Task: estimate the DFT-r2SCAN result for a slab cut parallel to the (100) plane of GeSiTi2 (approximately 7 Å thick, indexed in the unit cell of the ordered structure).
Answer: mean density of states in a window of roughly ±0.2 eV centred on EF 0.612 states/eV per atom

Q: What does DFT-PBEsol give for Co2Ru [C2/m]?
A: The mean density of states in a window of roughly ±0.2 eV centred on EF is 1.212 states/eV per atom, the spin polarization near the Fermi level is -2.98 % and the largest local magnetic moment (spin contribution) is 1.381 μB.

Task: estimate the DFT (LDA) result for AlNiRuTi [P4mm].
Answer: mean density of states in a window of roughly ±0.2 eV centred on EF 0.385 states/eV per atom and mean carrier speed at the Fermi energy 3.800 10⁵ m/s

Task: estimate the DFT-PBE result for the GePt2Si (100) surface [Pmma] (9.8-Å-thick slab).
Answer: mean density of states in a window of roughly ±0.2 eV centred on EF 0.192 states/eV per atom

Q: What does DFT-PBEsol give for GeNi2Si [Pmm2]?
A: The mean density of states in a window of roughly ±0.2 eV centred on EF is 0.323 states/eV per atom and the mean carrier speed at the Fermi energy is 5.720 10⁵ m/s.

Q: What does DFT-PBE give for the (110) surface of MoNi4 [I4/m] (4.1 Å film)?
A: The mean density of states in a window of roughly ±0.2 eV centred on EF is 1.440 states/eV per atom.

Q: What does DFT (LDA) give for the PdPtSn8 (100) surface [C222] (13.1-Å-thick slab)?
A: The mean density of states in a window of roughly ±0.2 eV centred on EF is 0.519 states/eV per atom.

Q: What does DFT (LDA) give for FeMnSSe [R3m]?
A: The mean density of states in a window of roughly ±0.2 eV centred on EF is 0.645 states/eV per atom, the mean carrier speed at the Fermi energy is 2.795 10⁵ m/s, the spin polarization near the Fermi level is 21.96 % and the largest local magnetic moment (spin contribution) is 3.249 μB.

Q: What does DFT-PBEsol give for an ultrathin sheet of CTeW [Cmc21] (2-layer stack)?
A: The mean density of states in a window of roughly ±0.2 eV centred on EF is 0.459 states/eV per atom.

Task: estimate the PBE+D3(BJ) result for an ultrathin sheet of MoSTe [P3m1] (4-layer stack) (remark: doubtful).
Answer: mean density of states in a window of roughly ±0.2 eV centred on EF 0.086 states/eV per atom

Task: estimate the DFT (LDA) result for the fcc cobalt (111) surface (12.0-Å-thick slab).
Answer: mean density of states in a window of roughly ±0.2 eV centred on EF 1.026 states/eV per atom, spin polarization near the Fermi level -64.68 % and largest local magnetic moment (spin contribution) 1.649 μB

Q: What does DFT-PBE give for the (10-10) surface of NiFe [R-3m] (5.1 Å film)?
A: The mean density of states in a window of roughly ±0.2 eV centred on EF is 1.115 states/eV per atom, the spin polarization near the Fermi level is -68.79 % and the largest local magnetic moment (spin contribution) is 2.933 μB.

Q: What does AM05 give for the C49 zirconium disilicide (001) surface (9.2-Å-thick slab)?
A: The mean density of states in a window of roughly ±0.2 eV centred on EF is 0.380 states/eV per atom.

Q: What does DFT-PBE give for MgAl [P2/m]?
A: The mean density of states in a window of roughly ±0.2 eV centred on EF is 0.447 states/eV per atom.

Q: What does LDA (VWN) give for a (10-10) film of TaW2 (about 8 Å thick ({211} on the underlying cubic axes))?
A: The mean density of states in a window of roughly ±0.2 eV centred on EF is 0.998 states/eV per atom.

Task: estimate the optB88-vdW result for hexagonal close-packed metallic lead.
Answer: mean density of states in a window of roughly ±0.2 eV centred on EF 0.600 states/eV per atom and mean carrier speed at the Fermi energy 9.768 10⁵ m/s

Task: estimate the DFT-PBEsol result for CoCu3 [P4/mmm].
Answer: mean density of states in a window of roughly ±0.2 eV centred on EF 0.731 states/eV per atom, mean carrier speed at the Fermi energy 3.746 10⁵ m/s, spin polarization near the Fermi level -57.66 % and largest local magnetic moment (spin contribution) 1.618 μB

Q: What does optB88-vdW give for the (111) surface of Pd [Fm-3m] (11.2 Å film)?
A: The mean density of states in a window of roughly ±0.2 eV centred on EF is 2.174 states/eV per atom.

Q: What does DFT (LDA) give for a sheet of ZrSnSe4 [P2/m] (2 layers)?
A: The mean density of states in a window of roughly ±0.2 eV centred on EF is 0.277 states/eV per atom.

Task: estimate the WC result for Cu2HfP2 [P-3m1].
Answer: mean density of states in a window of roughly ±0.2 eV centred on EF 0.129 states/eV per atom

Q: What does DFT-PBEsol give for the (100) face of LaNi2B2C (lanthanum nickel borocarbide) [I4/mmm] (7.5-Å-thick slab)?
A: The mean density of states in a window of roughly ±0.2 eV centred on EF is 0.361 states/eV per atom.

Task: estimate the DFT (LDA) result for NbO4W [Cm].
Answer: mean density of states in a window of roughly ±0.2 eV centred on EF 0.330 states/eV per atom

Q: What does PBE+D3(BJ) give for CdLa2Si [Amm2]?
A: The mean density of states in a window of roughly ±0.2 eV centred on EF is 1.079 states/eV per atom and the mean carrier speed at the Fermi energy is 2.000 10⁵ m/s.

Task: estimate the rSCAN result for the (001) surface of InGaBi2 [P42/nmc] (14.8 Å film) (remark: doubtful).
Answer: mean density of states in a window of roughly ±0.2 eV centred on EF 0.319 states/eV per atom